crystal & space group & method & remark & ΔE$_{f}$ [eV/atom] \\
\hline
Zn$_{3}$LiTlO$_{4}$ & No. 8 & DFT (r2SCAN) & - & -1.5 \\
SnAg$_{2}$Ca & No. 123 & DFT (r2SCAN) & - & -0.2 \\
ordered MgSb$_{0.25}$As$_{1.75}$ & No. 1 & DFT (r2SCAN) & - & -0.4 \\
Zr$_{2}$CaSeO$_{8}$ & No. 65 & DFT (LDA) & doubtful: it includes the strain energy of another functional's geometry & -2.7 \\
Zn$_{2}$ZrY & No. 123 & DFT (r2SCAN) & - & -0.3 \\
Ag$_{2}$GeSe$_{2}$Te & No. 36 & r2SCAN+SOC & doubtful: it includes the strain energy of another functional's geometry & -0.2 \\
Sn$_{4}$AgIr & No. 123 & DFT (PBEsol) & - & -0.1 \\
VMo$_{2}$NbSi$_{4}$ & No. 25 & AM05 & doubtful: it includes the strain energy of another functional's geometry & -0.4 \\
Zn$_{3}$La$_{2}$Ca & No. 123 & DFT (PBEsol) & - & -0.3 \\
AlBaSb$_{2}$O$_{8}$ & No. 164 & DFT (r2SCAN) & - & -1.8 \\
ordered IrIn$_{0.5}$Ga$_{0.5}$ & No. 123 & RPA@r2SCAN & - & -0.3 \\
TeSe$_{5}$ & No. 5 & DFT (PBEsol) & - & 0.0 \\